We ran r2SCAN meta-GGA on the Cᵢ defect in α-quartz silicon dioxide (q = -2) and found that its Bader charge of O (mean over 2 atoms 3.1 Å from the defect's centre) is -1.62 e, its Bader charge of O (one atom 3.3 Å from the defect's centre) is -1.63 e, its Bader charge of Si (one atom 3.4 Å from the defect's centre) is 3.22 e, its Bader charge of O (mean over 2 atoms 3.5 Å from the defect's centre) is -1.62 e and its Bader charge of O (one atom 4.0 Å from the defect's centre) is -1.60 e.